According to r²SCAN, a single interstitial Be atom in a-W2C (seeded in the largest open-volume sites and relaxed, site-averaged) (remark: a learned potential made the glass) has a magnetic moment of Be at rest (not at a saddle point) of 0 μ_B and a separation of the beryllium atom from its closest neighbor in the relaxed state of 1.84 Å.